Simulation summary

Compound; Symmetry; Functional; ΔHf [eV per atom]
triclinic BiSb₂AsO₆; No. 2; DFT-r2SCAN; -1.34
rhombohedral Mo₈RuMg₂₃O₄₈; No. 146; DFT-HSE06; -2.39